Task: estimate the r²SCAN+U+rVV10 result for CsVBr3 (P63/mmc).
Answer: electron effective mass for density of states calculations 4.37 m₀, smallest splitting between the lowest and next conduction bands near the conduction band minimum 0.00 eV, lightest principal electron mass 4.31 m₀, m*<sub>e</sub> along the heaviest axis 4.50 m₀, CB to CB+1 separation ΔE at the CBM k-point 0.11 eV and m*<sub>DOS</sub>,h 13.10 m₀

Q: What does r²SCAN+rVV10 give for Br1 Ga1 Se1 (#62)?
A: The electron effective mass for density of states calculations is 0.31 m₀, the lightest principal electron mass is 0.21 m₀, the m*<sub>e</sub> along the heaviest axis is 0.41 m₀, the CB to CB+1 separation ΔE at the CBM k-point is 0.60 eV, the m*<sub>DOS</sub>,h is 2.98 m₀ and the effective hole mass m<sub>h</sub>* along the direction of smallest mass is 0.57 m₀.